KUF6 (R-3)
functional: HSE06
volume: 17.3 Å³/atom

CuAg8 (#12), +4.5% biaxial strain in the (100) plane
functional: EAM (force field)
volume: 17.3 Å³/atom

NbP2 (C2/m), +1% biaxial strain in the (001) plane
functional: r2SCAN+D3(BJ)-ATM
volume: 16.1 Å³/atom

Hg3Cd4S6Se (#160)
functional: r²SCAN
volume: 26.2 Å³/atom

C4H6O2 (P21/c)
functional: r2SCAN+D3(BJ)
volume: 8.9 Å³/atom

SnTiHfS6 (#148), R-3 order with 0% unlike pairs
functional: r2SCAN+D3(BJ)
volume: 21.7 Å³/atom

PtSbSe (#31)
functional: PET-OMAD-S (machine-learned potential)
volume: 22.1 Å³/atom

HgCu2SiSeS2Te (#8), +2% uniaxial strain along [001]
functional: HSE06
volume: 22.6 Å³/atom